First-principles data

[DFT-LDA] HfWO4(101) surface (#123), thickness t = 8.6 Å: work function = 4.17 eV
[MACE-MPA-0 (machine-learned potential)] LaNbO4(001) surface (#88), thickness t = 11.5 Å: surface energy = 0.68 J/m²
[optB88-vdW] Mo3ReS8 (#44), Sb dopant on a S site (Sb_S) (site 2 of 4), with 12.5% antimony (remark: doubtful: the average over energy may be far from the value at the Fermi level itself, and can even change the other way): density of states within about 0.4 eV of the Fermi level = 0.044 states/eV per atom
[r2SCAN meta-GGA] AgAu7 (#225), neutral Au-site vacancy (V_Au) (next to 2 Ag and 10 Au), Ag-rich case, periodic cell with 32 atoms: formation energy = 0.50 eV
[DFT (PBEsol)] Nd2CuO4(100) surface (#139), thickness t = 3.9 Å: density of states within about 0.2 eV of the Fermi level = 1.766 states/eV per atom, spin polarisation near the Fermi level = 97.14 %, largest spin moment on one atom = 2.644 μB
[DFT-LDA] GaAlO3 (#155), F dopant on an O site (F_O) (site 2 of 2), with 16.7% fluorine (remark: doubtful): net spin moment of the cell = 0.044 μB, largest spin moment on one atom = 0.016 μB
[DFT (PBE)] Al2Cu (#164), Au dopant on a Cu site (Au_Cu), +2% (0001) biaxial strain ({111} of the parent cubic lattice), 1 out of 9 replaced (remark: doubtful: it includes the strain energy of another functional's geometry): substitution energy = -0.48 eV
[PBEsol+D3] BaCu2As2 (I4/mmm) (remark: doubtful: it includes the strain energy of another functional's geometry): formation energy = -0.49 eV per atom
[MS2] rocksalt InN(001) surface, thickness t = 13.9 Å: calculated band gap = 0.00 eV [lab value: bulk InN (wurtzite, P63mc): band gap = 0.67 eV (300 K)]
[r2SCAN meta-GGA] ordered Ga0.5Al0.5As(100) surface (#31), thickness t = 8.0 Å: electron affinity = 4.03 eV
[DFT (PBE)] TaSe2, Y dopant on a Ta site (Y_Ta) in a sheet, with 25% yttrium (remark: doubtful: the average over energy may be far from the value at the Fermi level itself, and can even change the other way): density of states within about 0.4 eV of the Fermi level = 0.455 states/eV per atom
[B3LYP] Li2Se (#71), Zn dopant on a Li site (Zn_Li), 12.5% Zn-doped, under +0.5% (110) epitaxial strain: calculated gap between filled and empty levels = 0.000 eV
[DFT (PBE)] Ti4Al2CN (#164), neutral Al-site vacancy (V_Al), 32-atom supercell: density of states within about 0.4 eV of the Fermi level = 0.554 states/eV per atom
[rVV10] InAl2P3 (#156), atomically thin sheet, layer count 1 (remark: doubtful): work function = 5.55 eV
[r2SCAN meta-GGA] TiRuO4, (010)-oriented film, approximately 13 Å in thickness, {110}-oriented in the parent tetragonal frame, sulfur in place of the outermost oxygen (remark: doubtful): work function = 5.60 eV
[DFT (PBEsol)] LaScO3 (P3m1): highest zone-centre vibration of the computed cell = 670.3 cm⁻¹
[r2SCAN meta-GGA] Li2ZnGe (F-43m), In substituting for Zn, 1 in 8 (remark: doubtful): density of states within about 0.4 eV of the Fermi level = 0.137 states/eV per atom
[DFT (PBE)] ordered Mg0.75Cd0.25O(010) surface (#12), thickness t = 4.6 Å: electron affinity = 4.10 eV
[DFT (PBEsol)] Y2PCl3 (P4/mmm), Si substituting for P, 1 in 4 (remark: doubtful): density of states within about 0.4 eV of the Fermi level = 0.193 states/eV per atom
[r2SCAN meta-GGA] Y2TaNbO8 (C2): lattice constant a = 7.028 Å, lattice constant b = 10.98 Å, lattice constant c = 5.079 Å
[DFT (PBEsol)] ordered W0.75Mo0.25 (#65): lattice constant a = 3.149 Å, lattice constant b = 4.462 Å, lattice constant c = 8.885 Å, density = 17.23 g/cm³, mean distance to the nearest neighbour = 2.720 Å, shortest distance between two atoms = 2.717 Å
[DFT (PBEsol)] hexagonal Li3P (P63/mmc), Ge substituting for P, under +2% of biaxial strain in the (0001) plane, 12.5% Ge: calculated widest gap near the Fermi level = 0.284 eV, calculated gap between filled and empty levels = 0.000 eV
[DFT (PBE)] ordered Mg0.5Zn0.5O(100) surface (#31), thickness t = 9.9 Å: ionization potential = 5.76 eV
[PBE+D3] ordered Mg0.6Zn0.4O(100) surface (#12), thickness t = 8.7 Å (remark: doubtful: it includes the strain energy of another functional's geometry): surface energy = 2.83 J/m²